Compound  System  Functional  Remark  Piezoelectric tensor element e33 [C m⁻²]  Piezoelectric tensor element e31 [C m⁻²]  Piezoelectric tensor element e15 [C m⁻²]  Piezoelectric stress constant e31,f of a clamped thin film [C m⁻²]
strontium- and hafnium-codoped wurtzite GaN, with 8.33% and 8.33% of cation sites occupied, respectively  stress-free, Ga₄₀Sr₄Hf₄N₄₈ SQS supercell, one configuration, monodomain  r2SCAN  not checked against measurements  0.85  -0.39  -0.30  -0.69